compound & symmetry & case & functional & remark & result \\
\hline
WV$_2$S$_2$Se$_4$ & P3m1, #156 & shear strain of +4.5% between the [11$\bar{2}$0] and [1$\bar{1}$00] directions & rev-vdW-DF2 & - & density of states within about 0.2 eV of the Fermi level 0.327 states/eV per atom; spin polarisation near the Fermi level -5.96 %; largest spin moment on one atom 0.804 μB; energy relative to the unstrained cell 7.360 meV/atom; shear stress 2.620 GPa \\
Cu3Ni3Cd2 & Pmmm & on the lattice of Pt3Ni3Cd2 & DFT-r2SCAN & - & density of states within about 0.2 eV of the Fermi level 0.625 states/eV per atom; shear modulus (Hill average) 36.15 GPa; Young's modulus (Hill average) 93.85 GPa; Poisson's ratio (Hill average) 0.298; longitudinal speed of sound in a polycrystal 3.854 km/s; transverse speed of sound in a polycrystal 2.067 km/s \\
HfTi3Si4 & Pmmm & -3% uniaxial strain along [100], other dimensions held & vdW-DF-cx & doubtful: the differences between the cells may be largely numerical noise or rounding & density of states within about 0.2 eV of the Fermi level 0.568 states/eV per atom \\
PtCd$_4$ & Ccce, #68 & - & MS-B86bl & doubtful & density of states within about 0.2 eV of the Fermi level 0.410 states/eV per atom \\